DFT results

We ran r2SCAN+rVV10 on the cubic TbAs (100)/InSe (0001) [P6₃/mmc] interface and found that its shortest nearest-neighbor distance across the interface is 3.31 Å and its dipole potential step across the interface is -0.233 eV.
When the rhombohedral KYS₂ (101̄4)/cubic InP (110) interface is calculated with r2SCAN+rVV10, the W_sep is 0.640 J/m2, the shortest nearest-neighbor distance across the interface is 2.67 Å and the dipole potential step across the interface is -1.51 eV.
When LiNb2O5 in Cmcm (compare: mixture) is calculated with RPBE, the RPBE band gap is 0.00 eV.
We ran r2SCAN+rVV10 on the cubic LaTe (100)/orthorhombic La₄O₄Se₃ (110) interface (remark: this method failed a lab check: work of separation) and found that its W_sep is 1.60 J/m2.
When I4/mmm Na4OI2(001) on I-42d AgInTe2(001) is calculated with r2SCAN+rVV10, the W_sep is 0.167 J/m2, the shortest nearest-neighbor distance across the interface is 3.30 Å and the dipole potential step across the interface is -0.271 eV.
We ran r2SCAN+rVV10 with HSE06 band edges on the hexagonal PtSn (101̄0)/cubic ZrOS (110) interface (remark: this method failed a lab check: a barrier's change between two metals on one substrate) and found that its electron injection barrier is 0.894 eV and its hole injection barrier is 2.59 eV.
When Fd-3m C(110) on P3121 GeO2(01-11), fit 2 is calculated with r2SCAN+rVV10 with HSE06 band edges, the VBM of C relative to GeO₂ is 1.55 eV and the CBM of C relative to GeO₂ is 1.42 eV.
We ran r2SCAN+rVV10 with HSE06 band edges on CaFI on In2Se3-tet and found that its CBM of CaFI relative to In₂Se₃-tet is 2.20 eV.